DFT results

Within r²SCAN on r²SCAN+rVV10 geometries, a free-standing (011) film of 4 cation layers cut from polar orthorhombic (Pca21) HfO2 (polar axis c, with 1 × (OH⁻ added on the positive face and H⁺ added on the negative face) per 37 Å² cell) (remark: not checked against measurements; sensitive to the arrangement of H) is found to have a vacuum level (VL) offset of the +P face with respect to the −P face of 1.18 eV.
S/Al(111) (2.0 sulfur atoms per square nanometre, energetically most favourable site) was studied in RPBE on rescaled rev-vdW-DF2 geometries (remark: the same calculation in rev-vdW-DF2 missed its lab check on pure metals), where its reaction energy for H2S(g) → S(ads) + H2(g) (negative if exothermic) equals -1.45 eV.
Within r²SCAN-D4//ωB97X-D3(BJ), the gas-phase dissociative ionization e⁻ + TiCl3(NEtMe) → TiCl3⁺ + NEtMe + 2 e⁻ (remark: not checked against measurements) is found to have a thermochemical onset at 0 K of 11.85 eV.
SrCu2Sb2 in P4/nmm, no. 129 (r2SCAN-optimized geometry) was studied in PBEsol + Boltzmann transport with a constant mean free path (remark: the same calculation in r2SCAN missed its lab check; so anisotropic that a polycrystal's value can lie far from the mean), where its effective carrier density derived from the magnitude of the averaged Hall coefficient at 295 K equals 1.09 ×10²² cm⁻³ and its Hall mobility at 295 K normalized to a 1 nm mean free path equals 2.93 cm²/Vs.
[Pb(NH2OH)(OH)(H2O)2]+ in water (seesaw, singlet, ligand bound by 1 amine N, protonated at O on N; ligand, in any protonation state: hydroxylamine) was studied in ωB97M-V/SMD//B3LYP-D4 with 12 explicit outer waters, where its total outer-water charge (IAO) equals 0.14 e.
the aqueous reaction H2O + H4O6Si4 (SMILES O1[SiH]2O[SiH]3O[SiH]1O[SiH](O2)O3) → H6O7Si4 (SMILES O[SiH]1O[SiH]2O[SiH](O)O[SiH](O1)O2) (undissociated species, c = 1 mol/L, pure H2O as implicit solvent only) was studied in LC-ωPBE-D3(BJ)/SMD//B3LYP-D4 (remark: checked against only a few measurements), where its Gibbs free energy of reaction at 25 °C equals -52.0 kJ/mol.
Within PBEsol on rescaled r²SCAN geometries, a freestanding 1.05 nm thick membrane with (110) surface orientation, made of RhAl (rhodium aluminide) in Pm-3m, no. 221 (slab of 5 atomic layers, ordered F adlayer (8 atoms/nm²) on the top surface) (remark: this method missed its lab check on elements' work functions) is found to have a (Φ_top + Φ_bottom)/2 of 5.03 eV.
Within RPBE//r²SCAN+rVV10, the removal of one surface atom as Cu(g) on initially bare Cu(111), after adsorbing 4.6 Cl per nm² (0.66 nm² cell) (remark: not checked against measurements; an upper bound) is found to have an energy required for removal at the least strongly held site found, any ligands being taken from the surface of 3.25 eV.